Y$_2$C on a GaN(10$\bar{1}$0) substrate by r²SCAN -> interface energy -1.07 J/m²
PtGe$_2$ on a GaN(10$\bar{1}$0) substrate by r²SCAN -> interface energy 1.40 J/m²
NbRh$_3$ on a 4H-SiC(0001) substrate by r²SCAN -> interface energy 0.64 J/m²
Ho on an AlN(000$\bar{1}$) substrate by r²SCAN -> interface energy 0.90 J/m²